First-principles data

amorphous In-Ga-Zn-O (In:Ga:Zn = 1:1:2), Zn atom (bonded to 3 O and 1 H; to 4 O without the defect; 1.88 Å from the defect) at an O vacancy holding one H (charge +1; as H on metal; the missing O was bonded to 1 In, 1 Ga and 2 Zn; nearest metals Zn at 1.9 Å, Ga at 1.9 Å, In at 2.2 Å, Zn at 2.4 Å and In at 3.4 Å) by LAK on r²SCAN geometries (remark: such values missed their lab check; a learned potential made the glass) => quadrupole coupling C_Q of ⁶⁷Zn 31.1 MHz
amorphous InGaZnO4, Zn atom (bonded to 5 O; 3.70 Å from the defect) at interstitial H (charge +1; as a hydroxyl; nearest metals Zn at 2.2 Å, In at 2.5 Å, In at 2.6 Å, Ga at 2.6 Å and In at 2.7 Å) by LAK on r²SCAN geometries (remark: such values missed their lab check; a learned potential made the glass) => quadrupole coupling C_Q of ⁶⁷Zn -15.8 MHz
a-GaZnO (Ga:Zn = 1:2), Zn atom (neighbours O at 1.91, 1.92 and 1.95 Å; H at 1.66 Å; nearest metal Zn at 2.81 Å; 1.66 Å from the defect) at an O vacancy holding two H (charge 0; as two H on metals; the missing O was bonded to 2 Ga and 1 Zn; nearest metals Ga at 1.8 Å, Zn at 2.0 Å, Zn at 2.5 Å, Zn at 2.6 Å and Zn at 3.5 Å) by LAK on r²SCAN geometries (remark: such values missed their lab check; a learned potential made the glass; includes a lasting rearrangement of the glass) => quadrupole coupling C_Q of ⁶⁷Zn 14.0 MHz, field-gradient asymmetry η 0.36
amorphous In-Ga-Zn-O (In:Ga:Zn = 5:1:3), Zn atom (bonded to 4 O; 3.27 Å from the defect) at interstitial H (charge +1; as a hydroxyl; nearest metals Zn at 2.6 Å, In at 2.8 Å, Zn at 2.8 Å, In at 2.9 Å and Ga at 3.0 Å) by HSE06 on r²SCAN geometries (remark: such values missed their lab check; a learned potential made the glass; includes a lasting rearrangement of the glass) => quadrupole coupling C_Q of ⁶⁷Zn 29.1 MHz
amorphous In-Ga-Zn-O (In:Ga:Zn = 2:1:1), Zn atom (bonded to 4 O; 2.42 Å from the defect) at interstitial H (charge -1; as H on metal; nearest metals In at 1.8 Å, In at 2.3 Å, Zn at 2.4 Å, Zn at 3.0 Å and Zn at 3.1 Å) by DFT-r2SCAN (remark: such values missed their lab check; a learned potential made the glass; usually not the lowest form at this charge) => quadrupole coupling C_Q of ⁶⁷Zn 17.5 MHz, field-gradient asymmetry η 0.68
amorphous In-Ga-Zn-O (In:Ga:Zn = 2:2:1), Zn atom (bonded to 5 O; 2.76 Å from the defect) at interstitial H (charge +1; as a hydroxyl; nearest metals Ga at 2.4 Å, In at 2.5 Å, Zn at 2.8 Å, Ga at 2.9 Å and In at 3.4 Å) by LAK on r²SCAN geometries (remark: such values missed their lab check; a learned potential made the glass) => quadrupole coupling C_Q of ⁶⁷Zn -21.6 MHz
amorphous In-Ga-Zn oxide (In:Ga:Zn = 5:1:6), Zn atom (bonded to 4 O; 3.57 Å from the defect) at an O vacancy holding one H (charge +1; as H on metal; the missing O was bonded to 1 In, 1 Ga and 2 Zn; nearest metals Ga at 1.8 Å, Zn at 2.0 Å, In at 2.1 Å, Zn at 2.7 Å and Zn at 3.0 Å) by HSE06 on r²SCAN geometries (remark: such values missed their lab check; a learned potential made the glass) => quadrupole coupling C_Q of ⁶⁷Zn 8.4 MHz
a-GaZnO (Ga:Zn = 1:1), Zn atom (bonded to 4 O; 3.70 Å from the defect) at an O vacancy holding one H (charge +1; as H on metal; the missing O was bonded to 2 Ga and 1 Zn; nearest metals Zn at 1.9 Å, Ga at 2.1 Å, Ga at 2.2 Å, Ga at 3.2 Å and Zn at 3.2 Å) by LAK on r²SCAN geometries (remark: such values missed their lab check; a learned potential made the glass) => quadrupole coupling C_Q of ⁶⁷Zn 23.3 MHz